Computed values

1. inverse perovskite Ti3InN: HSE06 (remark: without LO-TO splitting) highest phonon wavenumber at q = 0 (without LO–TO splitting) 586 cm^-1